Computed values

formula	case	theory	remark	⁹¹Zr quadrupole coupling constant CQ [MHz]
monoclinic zirconium oxide	Nb–Sr complex (Nb_Zr–Sr_Zr), charge 0, spin 1/2, about C1 symmetry, nucleus: Zr with 7 O at 2.04 to 2.32 Å, 3.91 Å from the atom with the most spin	r2SCAN on HSE06 geometries	this charge is never the stable one; the sign means little, as η is near 1	23.8